Task: estimate the rVV10 result for Tl2Pb2S3 (thallium lead sulfide) (space group C2/m, No. 12) ((001) in-plane biaxial strain of +1%) (remark: without LO-TO splitting).
Answer: highest Γ-point phonon frequency 233 cm-1

Task: estimate the DFT (r2SCAN) result for intermetallic MgAg2Al2 (space group C2/m, No. 12) ((001) in-plane biaxial strain of +3.6%) (remark: without LO-TO splitting).
Answer: highest Γ-point phonon frequency 294 cm-1

Q: What does DFT (LDA) give for Heusler InPd2Ti (remark: without LO-TO splitting)?
A: The highest Γ-point phonon frequency is 191 cm-1.

Task: estimate the SevenNet-0+D3(BJ) (machine-learned potential) result for PNO2F6 (space group Cmmm, No. 65) (pressure: 1 GPa) (remark: without LO-TO splitting).
Answer: highest Γ-point phonon frequency 2464 cm-1